Crystal; Case; Method; Remark; Maximum depth d_max of He below the topmost host atom (negative above it) [Å]; r_min(projectile–W) over the trajectory [Å]; Peak recoil kinetic energy of any single W atom in the slab [eV]
pristine tungsten (100) surface; one impact of a neutral 25 eV He atom, normal incidence, impact parameter 0.55 Å to a topmost W and 1.49 Å to a second W 1.5 Å below the top, T = 0 K; r2SCAN molecular dynamics; one trajectory, not a mean; -0.77; 1.04; 1.23